{"compound": "ordered In₀.₁₂₅Al₀.₈₇₅N", "space_group": "Cm, No. 8", "system": "bismuth substituting for aluminum, ordered-alloy cell, site 2a, N coordination number 4, mean interatomic distance to these N atoms 1.91 Å", "method": "DD-RSH-CAM", "remark": "spin-orbit coupling matters here, and is left out; a charge may not be stable", "acceptor ionization energy (0/−1) [eV]": 4.91, "(0/−1) defect level below the bottom of the conduction band [eV]": 0.32, "(−1/−2) defect level above the top of the valence band [eV]": 5.14, "(−1/−2) defect level below the bottom of the conduction band [eV]": 0.08}
{"compound": "Ti single atom + V_Se(top) in free-standing InSe monolayer", "method": "rev-vdW-DF2 on r2SCAN+rVV10 geometries", "remark": "the same calculation in r2SCAN+rVV10 missed its lab check; a lower state that displaces an atom of the sheet isn't counted", "−ΔE_ads at the most stable site, relative to the free atom [eV]": 4.68, "energy of the lowest-energy site referenced to the adatom on the pristine sheet [eV]": -2.60}
{"compound": "the gas-phase dissociative electron attachment e⁻ + Ni(acac)2 → Ni(acac)⁻ + acac", "system": "acac: acetylacetonato", "method": "B2GP-PLYP-D3(BJ)//ωB97X-D3(BJ)", "remark": "not checked against measurements; a ground state's spin is unsure", "thermochemical threshold at 0 K [eV]": 2.98}
{"compound": "Pca2_1 HfO₂ (010) slab in vacuum (6 cation layers)", "system": "polar along c, each face carrying 1 × 2 Cl in place of 1 O per 26 Å²", "method": "one-shot HSE06 on r2SCAN+rVV10 orbitals and geometries", "remark": "not checked against measurements; the k-mesh can miss a band edge", "mean electron affinity χ of the two faces, referenced to the bulk conduction band minimum [eV]": 3.40}
{"compound": "Zr₃Pd₄ intermetallic", "space_group": "R-3, No. 148", "system": "r2SCAN-relaxed structure", "method": "HSE06 + Boltzmann transport with a constant relaxation time", "remark": "the same calculation in r2SCAN missed its lab check on Hall coefficients for a constant mean free path; a component's sign depends on the scattering that is assumed", "ordinary low-field Hall coefficient RH for B ∥ a at 295 K (negative for electrons) [×10⁻¹⁰ m³/C]": 2.42, "initial slope dρ_H/dB of the ordinary Hall resistivity at 295 K for B ∥ c (negative if electron-like) [×10⁻¹⁰ m³/C]": -2.53, "low-field ordinary Hall constant at 295 K, averaged over field directions (positive if hole-like) [×10⁻¹⁰ m³/C]": 0.766}
{"compound": "the gas-phase reaction GaMe2Cl + NH3 → GaMeCl(NH2) + CH4", "method": "r2SCAN-D4//PBE0-D3(BJ)", "remark": "not checked against measurements", "298 K reaction enthalpy [kJ/mol]": -54.0}
{"compound": "Cu(100), with half a layer of Cl in fourfold hollows (c(2×2))", "system": "surface Cu atom (bonded to 2 Cl and 8 Cu; 1.7 Å below the surface's top heavy atom; one of 16 alike)", "method": "RPBE ΔSCF on r2SCAN+rVV10 geometries", "binding energy of the Cu 2p3/2 photoemission line (zero at the Fermi level, calibrated using one measured line) [eV]": 932.45, "Cu 2p3/2 CLS relative to the substrate component [eV]": -0.36}
{"compound": "TaC (tantalum carbide)", "space_group": "Fm-3m, No. 225", "system": "randomly distributed substitutional S on C sites, concentration 6% on the carbon sublattice, 2.9 per 100 sites overall", "method": "r2SCAN on PBEsol geometries", "approximate Ta share of the projected DOS at the Fermi level [%]": 86, "approximate C share of the projected DOS at the Fermi level [%]": 14, "approximate S share of the projected DOS at the Fermi level [%]": 1}
{"compound": "nitrogen substituted on the oxygen site at the 180° domain wall on (010) in ferroelectric Pca2_1 HfO₂", "system": "with the tetragonal pattern kept and the polar layers in register, at -1% biaxial strain across the polar axis, charge -1, defect at (0.25, 0.25, 0.25) of the non-polar parent's cell, 4-fold O site, one defect per 53 Å² of wall, wall moving with oxygen staying in its cation tetrahedron", "method": "r2SCAN on r2SCAN+rVV10 geometries", "remark": "not checked against measurements", "activation energy for motion of an equal area of pristine domain wall [eV]": 0.235}
{"compound": "short-circuited capacitor of tetragonal P4mm BaTiO₃(001) with Ru-terminated RuAl(001) electrodes", "system": "16 cation planes thick, ending in TiO2 below and BaO above, CsCl-type RuAl strained to fit the film, abrupt single-domain model, polarized toward the top interface", "method": "r2SCAN+rVV10", "remark": "not checked against measurements", "average out-of-plane polar displacement of cations relative to anions in the bulk [Å]": 0.14}
{"compound": "Pca2_1 ZrO₂ (001) slab in vacuum (6 cation layers)", "system": "polar axis: c, cell area: 27 Å², adsorbed H₂O: 3 per face, H⁺ moved from positive to negative face: 1", "method": "r2SCAN on r2SCAN+rVV10 geometries", "remark": "not checked against measurements", "E_surf (mean of both faces, relative to the crystal and free H2O at 0 K) [J m⁻²]": -0.55, "formation energy relative to monoclinic P21/c bulk and gas-phase H₂O at 0 K [meV per cation]": -103.0, "E(parent bulk) − E(monoclinic P21/c bulk) [meV per cation]": 50.0}
{"compound": "H-atom loss on electron ionization of gaseous YH₃ (products: YH₂⁺ + H + 2 e⁻)", "method": "CCSD(T)//ωB97X-D3(BJ)", "remark": "not checked against measurements", "thermochemical threshold at 0 K [eV]": 9.29}
{"compound": "Si0.5Ge0.5(100)-(2×1), with one Cl on each dimer atom, after adsorbing 0.8 O per nm²", "system": "removal of one surface atom as SiCl(g), 1.23 nm² cell", "method": "HSE06//r2SCAN+rVV10", "remark": "not checked against measurements; a rebuilt layer, which a real surface needn't reach; an upper bound; one random arrangement of the alloy", "minimum removal energy over the sites sampled, any ligands coming from the surface [eV]": 5.30}
{"compound": "B-Nb₂O₅", "system": "chlorine interstitial defect, Δμi = 0 for all elements, relative to the elemental phases", "method": "rev-vdW-DF2 with HSE06 band edges", "remark": "a lower state may be missing; not checked against measurements", "defect formation energy E^f for a mid-gap Fermi level [eV]": 2.31, "favored charge state for the Fermi level at the gap center [e]": 1}
{"compound": "dissociative (e,2e) reaction of gas-phase GeCl₂(CO) leading to neutral GeCl(CO) and the Cl⁺ ion", "method": "ωB97M-V//ωB97X-D3(BJ)", "remark": "not checked against measurements", "thermochemical threshold at 0 K [eV]": 16.84}
{"compound": "Ge", "space_group": "Fd-3m, No. 227", "system": "Shockley partial of 90° character, Burgers vector 1/6⟨112⟩, line along ⟨110⟩, glide plane (111), core structure: glide set, with the single-period reconstruction, dipole array with cores 20 Å apart", "method": "dielectric-dependent r2SCAN hybrid on r2SCAN geometries", "remark": "the same calculation in HSE06 missed its lab check", "topmost filled level measured from the top of the bulk valence band, at a bulk gap of 0.59 eV [eV]": 0.03, "lowest unoccupied state above the bulk valence band maximum, for a bulk band gap of 0.59 eV [eV]": 0.46}
{"compound": "Cl-atom loss on electron ionization of gaseous TeCl₃ (products: TeCl₂⁺ + Cl + 2 e⁻)", "method": "CCSD(T)//ωB97X-D3(BJ)", "remark": "not checked against measurements", "thermochemical threshold at 0 K [eV]": 10.32}
{"compound": "SiHCl3 adsorbed on amorphous InGaZnO4 with 6.9 OH per nm²", "system": "coverage 0.86 per nm², intact", "method": "ωB97M-V//r2SCAN+rVV10", "remark": "not checked against measurements; one small patch, and a learned potential made the glass; the surface is metastable, as it has a lower form; at best metastable, as a reacted form is lower in r2SCAN+rVV10; a bond of the surface opens", "adsorption energy, defined as E(adsorbate/surface) − E(surface) − E(free adsorbate) [eV]": -1.28}
{"compound": "the aqueous conversion of [Co(NH2OH)2(H2O)4]²⁺ (octahedral, quartet, ligand bound by 1 O on N and 1 amine N, protonated at O on N and amine N) to [Co(NH2OH)2(H2O)3]²⁺ (trigonal bipyramidal, quartet, ligand bound by 2 O on N, protonated at amine N ×2)", "system": "balanced by liquid water; ligand, in any protonation state: hydroxylamine", "method": "PBE0-D3(BJ)/SMD//B3LYP-D4 with no outer waters", "remark": "not checked against measurements", "standard Gibbs energy change at 25 °C [kJ/mol]": 20.7}
{"compound": "wurtzite GaN co-doped with Mg (16.7% of cation sites) and Hf (16.7% of cation sites)", "system": "zero external stress, random alloy modelled by one Ga₃₂Mg₈Hf₈N₄₈ SQS", "method": "DFT-HSE06", "remark": "not checked against measurements", "c-axis longitudinal acoustic velocity with piezoelectric stiffening [km/s]": 6.55}
{"compound": "the reaction RuH(PF3)4* → RuH(PF3)3* + PF3* on Al-terminated RuAl(100)", "method": "harmonic transition-state theory on optB88-vdW//rev-vdW-DF2", "remark": "the same calculation in rev-vdW-DF2 missed its lab check on barriers", "log10 of the forward rate constant in s⁻¹ at 200 °C": 1.9, "log10 of the forward rate constant in s⁻¹ at 300 °C": 3.9, "log10 of the forward rate constant in s⁻¹ at 400 °C": 5.2}
{"compound": "(101)-oriented α-cristobalite SiO₂ with a single-silanol surface concentration of 4.9 × 10¹⁴ cm⁻²", "system": "O atom (in C7H12HfNO2; bonded to H, O and Hf; donating an H bond to O) of the adsorbed product of the step O-Hf(C5H5)(NMe2)2* + H2O2 → O-Hf(C5H5)(NMe2)(OOH)* + HNMe2 (earlier: HfCp(NMe2)3 binds at O-H and loses NMe2 as HNMe2), adsorbed at a surface density of 0.61 × 10¹⁴ per cm²", "method": "PBEsol ΔSCF on r2SCAN+rVV10 geometries", "remark": "not checked against measurements; the product may have lower forms; less sure, as electrons probably drifted into a level that the hole pulls down", "ΔBE(O 1s) vs. O bonded to H and O in H₂O₂(g) [eV]": -2.07}
{"compound": "an O vacancy near the interface of amorphous SiO2 on amorphous InGaZnO4", "system": "3.1 Å into the amorphous InGaZnO4 from interface 2, total charge +2, reaction: H in the O vacancy + H on a nearby anion → the vacancy + H2", "method": "DFT-r2SCAN", "remark": "one path at one site in one model; the H2 is bound to the site; the end is hardly a minimum; the reactants have a lower arrangement; not checked against measurements", "energy of reaction (final minus initial state) [eV]": 0.94}
{"compound": "NiAl", "space_group": "Pm-3m", "system": "Ru migration by the vacancy mechanism, on Ni's site, paired with a vacancy of Ni", "method": "optB86b-vdW on r2SCAN geometries", "remark": "not checked against measurements", "Eb(solute–vacancy), with Eb > 0 for attraction [eV]": 0.04}
{"compound": "bare NiSi (010) substrate (Pnma axes, b < a, c)", "system": "surface Si atom (bonded to 4 Ni and Si, and to Cl and Mo of the adsorbate; 0.2 Å above the adsorbate-free surface's top heavy atom) beside intact adsorbed MoOCl4, adsorbed at a surface density of 0.89 × 10¹⁴ per cm²", "method": "PBEsol ΔSCF on r2SCAN+rVV10 geometries", "remark": "its lab check passed, but had no case like this; the thin slab distorts; the surface is metastable, as it has a lower form; at best metastable, as a reacted form is lower", "binding energy of the Si 2p3/2 photoemission line (zero at the Fermi level, calibrated using one measured line) [eV]": 99.95, "Si 2p3/2 CLS relative to the substrate component [eV]": 0.19}
{"compound": "non-crystalline Al₂O₃ with 7.2 surface OH groups per square nanometer", "system": "reaction O-[C3H9Si]* + HfCl4 → O-HfCl3* + [C3H9Si]Cl at a full inhibitor layer of (dimethylamino)trimethylsilane (bound by SiMe3(NMe2) + H* → SiC3H9* + C2H7N; 2.7 per nm²), less one molecule per cell,, surface cell area 1.11 nm², p = 10 Pa", "method": "transition-state theory on r2SCAN+rVV10", "remark": "not checked against measurements; one patch of a glass that a learned potential made; the slab has a lower form; with estimated vibrations", "log₁₀ of the Arrhenius prefactor for the surface reaction starting from the adsorbed state, in s⁻¹, at 250 °C": 13.1, "log10 of the first-order rate constant for reaction of the adsorbed species, in s⁻¹, at 250 °C": -4.4}
{"compound": "AlN(0001), with NH2 on three in four of the top Al atoms and NH3 on the rest", "system": "C atom (bonded to 3 H and Al; one of 2 alike) of intact adsorbed AlMe2(OiPr), coverage 1.00 per nm²", "method": "r2SCAN ΔSCF on r2SCAN+rVV10 geometries", "remark": "its lab check passed, but had no case like this; the slab has an unscreened polarization field; the slab's own field lowers the top's lines by roughly 0.55 eV against the substrate's", "C 1s core-level binding energy (CLBE, from the surface's pre-adsorption vacuum level, aligned to one measured peak) [eV]": 287.23}
{"compound": "two-atom system of uncharged Xe and Tl in free space", "system": "energy: CM frame, scattering: classical, potential: repulsive part, state: lowest found", "method": "scalar-relativistic CCSD(T)", "remark": "not checked against measurements", "momentum-transfer cross section at 100 eV [Å²]": 6.34, "momentum-transfer cross section at 300 eV [Å²]": 4.08}
{"compound": "GdScO₃ in the hexagonal 4H structure", "system": "under stress-free conditions", "method": "r2SCAN+rVV10", "remark": "not checked against measurements; the 4H hexagonal cell's phonons weren't tested", "energy relative to perovskite [meV per formula unit]": 584.1}
{"compound": "polar o-ZrO₂ with 3.12% of the cations replaced by Ba and 1.56% of the O sites left vacant as compensation", "system": "coherent with the (111) plane of the polar phase at +3% biaxial strain, in its own most stable orientation, one SQS supercell (Zr₃₁BaO₆₃)", "method": "r2SCAN+rVV10", "remark": "not checked against measurements", "energy difference from the polar Pca2_1 film, E − E_film(Pca2_1) [meV per formula unit]": 0.0}
{"compound": "0°-aligned BN/BN bilayer (bottom layer Ab, top layer Bc)", "system": "εxx = εyy = +4%, atomic planes listed from the bottom, A/B/C for anions and a/b/c for cations", "method": "DFT (LDA)", "remark": "not checked against measurements", "valence band maximum with respect to the top-surface vacuum level [eV]": -6.100, "conduction band minimum relative to the top vacuum level [eV]": -2.012}
{"compound": "bilayer-stepped 4H-SiC(000-1), otherwise H-saturated", "system": "reaction Cl* + H* → HCl(g) (recombinative desorption) at an atom of a step's edge and a top atom bonded to it (Si-Cl and C-H), A = 2.62 nm² per surface cell", "method": "transition-state theory on rev-vdW-DF2//r2SCAN+rVV10", "remark": "r2SCAN+rVV10 missed its lab check on barriers; the products lie above the transition state; the saddle may be that of another motion", "log10[k(1100 °C)/s⁻¹]": 2.7, "log10[k(1350 °C)/s⁻¹]": 4.6, "log10[k(1600 °C)/s⁻¹]": 6.1}